Calculated properties

Compound, Case, Theory, Remark, Bader charge of O with the core hole (hole charge included) [e], "O local magnetic moment (spin part, with core hole) [μ_B]", Bader electron gain ΔN of the adsorbate in response to core ionization (overestimates the transferred charge)
α-cristobalite SiO2(101) with 4.9 single silanols per nm², "O atom (in Cl2HfO; bonded to Hf; accepting an H bond from O) of the adsorbed product of the step O-HfCl3* + O → O-HfOCl2* + Cl (earlier: HfCl4 binds at O-H and loses Cl as HCl), coverage 0.61 per nm²", r²SCAN on r²SCAN+rVV10 geometries, "the product may have lower forms; less sure, as electrons probably drifted into a level that the hole pulls down", -0.66, 0.11, 0.28